| Crystal | Symmetry | Theory | Result |
|---|---|---|---|
| Sr2CrVO6 | Fm-3m | r²SCAN+U | site magnetic moment (max.) 2.26 Bohr magnetons; μ_0M_s 0.00 T; energy by which FM order is favored over the best competing order -56 meV per magnetic atom |
| BeP2O4F4 | I213 | r²SCAN+rVV10 | total magnetic moment per atom 0.0 μ_B/atom |
| hexagonal Hf5Bi | P-62m | r²SCAN | V/N 23 Å3/atom |
| cubic LiFe3N | Pm-3m | r²SCAN | volumetric mass density 5.59 g/cm³; energy above the convex hull of competing phases 248 meV atom⁻¹; cohesive energy per atom 4.09 eV atom⁻¹; DOS at the Fermi level 0.75 per eV per atom |